Computed values

formula	symmetry	functional	result	experiment
manganese iridium boride Mn3Ir9B4	#160	DFT-r2SCAN	bulk modulus B 266 GPa	-
Cu2GeMoO6	#11	DFT-r2SCAN	density ρ 4.57 g/cm³; cohesive energy 4.88 eV atom⁻¹	-
Ge2Se5	#15	r2SCAN+rVV10	density ρ 4.76 g/cm³; energy relative to competing phases 48 meV atom⁻¹; cohesive energy 3.30 eV atom⁻¹	-
chalcopyrite copper aluminum ditelluride	-	r2SCAN+rVV10	density ρ 5.31 g/cm³; energy relative to competing phases -32 meV atom⁻¹; cohesive energy 3.62 eV atom⁻¹	density 5.47 g/cm³ (chalcopyrite, 298 K)